{"compound": "tetragonal NaInBi2", "space_group": "#123", "method": "DFT-r2SCAN", "density [g/cm³]": 7.98, "cohesive energy [eV/atom]": 2.17, "states at Fermi level [per eV per atom]": 0.41}
{"compound": "tetragonal Dy2O2Te", "space_group": "#139", "method": "DFT-r2SCAN", "density [g/cm³]": 8.46, "energy above competing phases [meV/atom]": -127}
{"compound": "rhombohedral LiCdInS2", "space_group": "#160", "method": "DFT-PBEsol", "density [g/cm³]": 4.63}
{"compound": "tetragonal SrPbMgS4", "space_group": "#82", "method": "DFT-r2SCAN", "density [g/cm³]": 3.97, "energy above competing phases [meV/atom]": 201}
{"compound": "monoclinic ZnFe7O8", "space_group": "#13", "method": "r²SCAN+U", "density [g/cm³]": 5.94, "energy above competing phases [meV/atom]": 32}
{"compound": "trigonal Na5TiNb3O12", "space_group": "#143", "method": "DFT-PBEsol", "density [g/cm³]": 4.15}
{"compound": "Cs2LiPdI5", "space_group": "P4/mmm", "method": "r²SCAN+rVV10", "density [g/cm³]": 4.63, "cohesive energy [eV/atom]": 2.81}
{"compound": "cubic CuTe", "space_group": "#216", "observed": "CuTe (Pmmn): cohesive energy 578 kJ/mol (heats of formation); CuTe (vulcanite, Pmmn): density 7.1 g/cm³ (calculated from unit cell, X-ray)", "method": "DFT-r2SCAN", "density [g/cm³]": 6.37, "cohesive energy [eV/atom]": 3.14, "states at Fermi level [per eV per atom]": 0.74}
{"compound": "tetragonal Cs2BrClF2", "space_group": "#123", "method": "DFT-r2SCAN", "density [g/cm³]": 3.95, "energy above competing phases [meV/atom]": 5, "cohesive energy [eV/atom]": 2.96}
{"compound": "tetragonal Cu2MoTe4", "space_group": "#121", "method": "rev-vdW-DF2", "density [g/cm³]": 6.34}
{"compound": "Zn2GeO4", "space_group": "Pbam", "observed": "Zn2GeO4 (R-3): density 4.823 g/cm³", "method": "DFT-r2SCAN", "density [g/cm³]": 6.20, "energy above competing phases [meV/atom]": 79, "cohesive energy [eV/atom]": 4.26}
{"compound": "rhombohedral RhH2", "space_group": "#166", "method": "DFT-r2SCAN", "density [g/cm³]": 8.38, "energy above competing phases [meV/atom]": 66, "cohesive energy [eV/atom]": 3.33, "states at Fermi level [per eV per atom]": 0.28}
{"compound": "tetragonal OsO2", "space_group": "#136", "observed": "density 11.44 g/cm³ (rutile, X-ray density), cohesive energy 5.47 eV per atom (heats of formation)", "method": "DFT-r2SCAN", "density [g/cm³]": 11.59, "energy above competing phases [meV/atom]": -33, "cohesive energy [eV/atom]": 5.65, "states at Fermi level [per eV per atom]": 0.35}
{"compound": "rhombohedral AgAu2Sn3Sb3", "space_group": "#160", "method": "DFT-r2SCAN", "density [g/cm³]": 8.97, "cohesive energy [eV/atom]": 3.03, "states at Fermi level [per eV per atom]": 0.448}
{"compound": "cubic NbV2", "space_group": "#227", "method": "DFT-r2SCAN", "density [g/cm³]": 7.15, "energy above competing phases [meV/atom]": 14, "cohesive energy [eV/atom]": 5.31, "states at Fermi level [per eV per atom]": 1.80}
{"compound": "cubic CaO", "space_group": "#216", "observed": "CaO (Fm-3m): cohesive energy 1062.5 kJ/mol (298 K, standard enthalpy of atomisation); CaO (lime, cubic, Fm-3m): density 3.32 g/cm³", "method": "DFT-r2SCAN", "density [g/cm³]": 2.63, "cohesive energy [eV/atom]": 5.43}
{"compound": "rhombohedral Cd2Sn3S8", "space_group": "#166", "method": "r²SCAN+rVV10", "density [g/cm³]": 4.64, "cohesive energy [eV/atom]": 3.43}
{"compound": "rhombohedral K2Mg(CO3)2", "space_group": "#166", "observed": "density 2.671 g/cm³ (single crystal)", "method": "DFT-r2SCAN", "density [g/cm³]": 2.81, "energy above competing phases [meV/atom]": -12, "cohesive energy [eV/atom]": 5.30}
{"compound": "triclinic Ga3Po2Br5", "space_group": "#1", "method": "r²SCAN+rVV10", "density [g/cm³]": 5.12, "energy above competing phases [meV/atom]": 60, "cohesive energy [eV/atom]": 2.79}
{"compound": "trigonal K3SrPd", "space_group": "#164", "method": "r²SCAN+rVV10", "density [g/cm³]": 1.85, "energy above competing phases [meV/atom]": 62, "cohesive energy [eV/atom]": 2.00, "states at Fermi level [per eV per atom]": 0.64}
{"compound": "Ac3InN", "space_group": "Pm-3m", "method": "DFT-PBEsol", "density [g/cm³]": 9.15, "states at Fermi level [per eV per atom]": 0.47}
{"compound": "hexagonal ScS", "space_group": "#194", "observed": "ScS (Fm-3m): density 3.59 g/cm³ (pycnometry)", "method": "DFT-r2SCAN", "density [g/cm³]": 3.58, "cohesive energy [eV/atom]": 5.51, "states at Fermi level [per eV per atom]": 0.428}
{"compound": "monoclinic TeOBr2", "space_group": "#12", "method": "r²SCAN+rVV10", "density [g/cm³]": 5.03, "energy above competing phases [meV/atom]": 26, "cohesive energy [eV/atom]": 2.73}
{"compound": "tetragonal LiGaGeSe4", "space_group": "#82", "method": "r²SCAN+rVV10", "density [g/cm³]": 4.45, "energy above competing phases [meV/atom]": 3, "cohesive energy [eV/atom]": 3.51}
{"compound": "tetragonal RbLiSe", "space_group": "#129", "method": "r²SCAN+rVV10", "density [g/cm³]": 3.65, "energy above competing phases [meV/atom]": -52, "cohesive energy [eV/atom]": 3.11}
{"compound": "tetragonal SrCoRuAs2", "space_group": "#119", "method": "DFT-r2SCAN", "density [g/cm³]": 6.92, "energy above competing phases [meV/atom]": 21, "cohesive energy [eV/atom]": 4.38, "states at Fermi level [per eV per atom]": 0.40}
{"compound": "SrCo2Al9", "space_group": "P6/mmm", "observed": "density 3.49 g/cm³ (single crystal, measured density)", "method": "DFT-r2SCAN", "density [g/cm³]": 3.58, "energy above competing phases [meV/atom]": -53, "cohesive energy [eV/atom]": 4.03, "states at Fermi level [per eV per atom]": 0.13}
{"compound": "rhombohedral Bi3Se4", "space_group": "#166", "method": "DFT-r2SCAN", "density [g/cm³]": 7.41, "energy above competing phases [meV/atom]": 79, "cohesive energy [eV/atom]": 2.75, "states at Fermi level [per eV per atom]": 0.37}
{"compound": "rhombohedral GaGeSe", "space_group": "#166", "method": "r²SCAN+rVV10", "density [g/cm³]": 5.09, "energy above competing phases [meV/atom]": 8, "cohesive energy [eV/atom]": 3.71}
{"compound": "monoclinic Sr2(O2)F2", "space_group": "#12", "method": "DFT-r2SCAN", "density [g/cm³]": 4.51, "energy above competing phases [meV/atom]": 28, "cohesive energy [eV/atom]": 4.98}
{"compound": "tetragonal Mg2NiH4", "space_group": "#121", "observed": "Mg2NiH4 (C2/c): density 2.72 g/cm³", "method": "r²SCAN+rVV10", "density [g/cm³]": 2.71, "energy above competing phases [meV/atom]": 42, "cohesive energy [eV/atom]": 2.81}
{"compound": "orthorhombic ordered CsBr1.5Cl1.5", "space_group": "#26", "method": "r²SCAN+rVV10", "density [g/cm³]": 3.67, "energy above competing phases [meV/atom]": 5, "cohesive energy [eV/atom]": 2.52}